With r2SCAN+rVV10, we obtain for the reaction Si-H* + InMe3 → Si-InMe2* + CH4 (ligand exchange on a hydrogen-ended surface) on 4H-SiC(0001), with one H on each top Si atom (0.98 nm² cell) (remark: on the hexagonally stacked one of this polytype's two terraces) an energy of the slab's highest occupied state with respect to vacuum prior to reaction of -6.13 eV, a slab LUMO energy relative to vacuum before the reaction step of -3.29 eV and an outward dipole change Δμ per cell (TS − initial surface) of 0.28 e Å.
Calculations on the etch step (*O)Si(OH)3 + H2O(g) + H2O(g) → *OH + H2O(g) + Si(OH)4(g) (H2O breaking the last Si-O back bond, with a second H2O as the proton's relay; once the site has reacted with 2 H2O) on a-Si<sub>2</sub>N<sub>2</sub>O slab carrying 1.7 NH<sub>2</sub>, 3.4 OH and 3.4 NH per nm² of surface (Si center with Si-O distances of 1.62, 1.62, 1.63 and 1.63 Å before reaction, 1.62 Å bond cleaved, 1.18 nm² simulation cell) with r2SCAN+rVV10 (remark: one patch of a glass that a learned potential made; one site of one small amorphous model; the surface is metastable, as it has a lower form) yield an energy of the highest occupied state of the initial slab, referenced to vacuum of -5.84 eV, a lowest unoccupied level of the slab relative to the vacuum level before reaction of -1.36 eV, a dipole change Δμ per cell along the outward surface normal (TS minus starting surface) of 0.01 e Å and a Hirshfeld atomic charge q(Si) of the reacting atom at the TS of 0.51 e.
Calculations on the reaction O-H* + (O)2Zr(C5H5)(NMe2)* → (O)3Zr(C5H5)* + HNMe2 (later ligand exchange; following O-H* + ZrCp(NMe2)3 → O-Zr(C5H5)(NMe2)2* + HNMe2 and then O-H* + O-Zr(C5H5)(NMe2)2* → (O)2Zr(C5H5)(NMe2)* + HNMe2; the grafted Zr is bonded to three O of the surface) on hydroxylated α-Al2O3(0001), with 15.3 bridging OH per nm² (1.37 nm² cell) with r2SCAN+rVV10 (remark: the proton has already passed before the step; the starting fragment isn't quite the equation's) yield an energy of the slab's highest occupied state with respect to vacuum prior to reaction of -5.46 eV, a slab LUMO energy relative to vacuum before the reaction step of -1.00 eV, an energy of the slab's highest occupied state with respect to vacuum after reaction and desorption of any gaseous byproduct of -5.85 eV and a slab ε<sub>LUMO</sub> referenced to the vacuum level (after the step, any evolved gas removed) of -1.38 eV.
Calculations on the etch step *Ga + *OH + HF(g) → *Ga-F + H2O(g) (HF turning OH into H2O; once the site has reacted with 1 HF) on clean β-Ga<sub>2</sub>O<sub>3</sub>(010) surface (simulation box with 1.37 nm² in-plane area) with r2SCAN+rVV10 (remark: the surface is metastable, as it has a lower form) yield an E<sub>HOMO</sub> − E<sub>vac</sub> of the slab (after the step, any gaseous product desorbed) of -6.71 eV, a position of the slab's lowest empty electronic level after the step and loss of any gaseous product (vacuum level set to zero) of -4.83 eV and a change in outward dipole moment per cell after the reaction step and removal of any gaseous product, relative to the surface before the step of -0.13 e Å.
With r2SCAN+rVV10, we obtain for the reaction PH2* → PH* + H* (decomposition of an adsorbed fragment; the group's H moves to a surface C atom that is two bonds from its site) at two neighbouring top atoms (C-PH2 and bare C) on diamond(111) with H covering the rest of the surface (simulation box cross-sectional area: 0.88 nm2) (remark: its k-points omit Γ, so the gap may be too wide) an energy of the slab's highest occupied state with respect to vacuum prior to reaction of -4.35 eV and a slab LUMO energy relative to vacuum before the reaction step of -2.14 eV.
Calculations on the etch step (*Ge)2(*GeH)Si(OH) + HF(g) + HF(g) → (*Ge)(*GeH)SiF(OH) + *GeH + HF(g) (HF breaking the Si-Ge back bond, with a second HF as the proton's relay) on dimer-reconstructed (100) face of Si<sub>0.5</sub>Ge<sub>0.5</sub> with OH bound to each dimer's silicon atom and H to its germanium partner, alternating sides along the row (central Si with r(Si–O) = 1.66 Å and r(Si–Ge) = 2.39, 2.39, 2.46 Å before reaction, scissile bond 2.39 Å, A<sub>cell</sub> = 1.22 nm²) with r2SCAN+rVV10 (remark: its k-points omit Γ, so the gap may be too wide; one random arrangement of the alloy) yield an energy of the highest occupied state of the initial slab, referenced to vacuum of -4.73 eV, a lowest unoccupied level of the slab relative to the vacuum level before reaction of -3.24 eV, an E<sub>HOMO</sub> − E<sub>vac</sub> of the slab (after the step, any gaseous product desorbed) of -4.90 eV and a position of the slab's lowest empty electronic level after the step and loss of any gaseous product (vacuum level set to zero) of -3.28 eV.
Calculations on the reaction O-Si(NMe2)3* + NH3 → O-Si(NH2)(NMe2)2* + HNMe2 (co-reactant's ligand exchange; following O-H* + Si(NMe2)4 → O-Si(NMe2)3* + HNMe2; the grafted Si is bonded to one O of the surface) on α-cristobalite SiO<sub>2</sub>(101) surface with 4.9 single silanol groups/nm² (simulation box cross-sectional area: 1.63 nm2) with r2SCAN+rVV10 yield an energy of the slab's highest occupied state with respect to vacuum after reaction and desorption of any gaseous byproduct of -5.32 eV, a slab ε<sub>LUMO</sub> referenced to the vacuum level (after the step, any evolved gas removed) of -0.88 eV and a change in outward dipole moment per cell from the pre-reaction to the post-reaction surface (any gaseous product removed) of 0.03 e Å.
With r2SCAN+rVV10, we obtain for the etch step (*Ge)(*GeF)2GeF + H2O(g) → (*Ge)(*GeF)2Ge(OH) + HF(g) (H2O replacing F) on F-Ge(110) surface with each top Ge atom singly terminated (simulation box with 1.36 nm² in-plane area) (remark: its k-points omit Γ, so the gap may be too wide) an energy of the highest occupied state of the initial slab, referenced to vacuum of -7.59 eV, a lowest unoccupied level of the slab relative to the vacuum level before reaction of -5.52 eV, an E<sub>HOMO</sub> − E<sub>vac</sub> of the slab (after the step, any gaseous product desorbed) of -7.45 eV and a position of the slab's lowest empty electronic level after the step and loss of any gaseous product (vacuum level set to zero) of -5.41 eV.
With r2SCAN+rVV10, we obtain for the etch step (*N)2(*NH)SiF + H2O(g) → (*N)2SiF(OH)···*NH2 (H2O adding across the Si-N back bond (to *NH)) on amorphous Si3N4 with 4.3 F and 4.3 NH per nm² (at the Si that starts bonded to F at 1.59, N at 1.69, N at 1.80 and N at 1.84 Å, 1.16 nm² cell) (remark: one patch of a glass that a learned potential made; one site of one small amorphous model; the surface is metastable, as it has a lower form) an energy of the highest occupied state of the initial slab, referenced to vacuum of -6.24 eV, a lowest unoccupied level of the slab relative to the vacuum level before reaction of -2.20 eV, a dipole change Δμ per cell along the outward surface normal (TS minus starting surface) of 0.18 e Å and a Hirshfeld atomic charge q(Si) of the reacting atom at the TS of 0.54 e.
Calculations on a neutral In atom on Si's site in clean P/Si(001)-2×1 (simulation box cross-sectional area: 2.36 nm2) with r2SCAN+rVV10 (remark: its k-points omit Γ, so the gap may be too wide) yield a highest occupied level of the slab (with In in the ninth atomic layer, relative to vacuum) of -5.79 eV and a lowest unoccupied level of the slab (with In in the ninth atomic layer, relative to vacuum) of -5.68 eV.
Calculations on the etch step (*Si)2(*SiH)SiH → the surface without it + SiH2(g) (SiH2 leaving, with its neighbour's H) on (100) silicon with a 2×1 dimer reconstruction and every dimer atom singly H-terminated (simulation box with 1.18 nm² in-plane area) with r2SCAN+rVV10 (remark: its k-points omit Γ, so the gap may be too wide) yield an energy of the highest occupied state of the initial slab, referenced to vacuum of -5.26 eV and a lowest unoccupied level of the slab relative to the vacuum level before reaction of -3.56 eV.
Calculations on the reaction AsH2* → AsH* + H* (decomposition of an adsorbed fragment; the group's H moves to a surface P atom that is three or more bonds from its site, and its As atom bonds to a surface P atom that is three or more bonds from its site) at two bonded surface atoms (Ga-AsH2 and P-H) on otherwise clean GaP(110) (1.25 nm² cell) with r2SCAN+rVV10 (remark: its k-points omit Γ, so the gap may be too wide) yield an energy of the slab's highest occupied state with respect to vacuum prior to reaction of -5.77 eV and a slab LUMO energy relative to vacuum before the reaction step of -3.88 eV.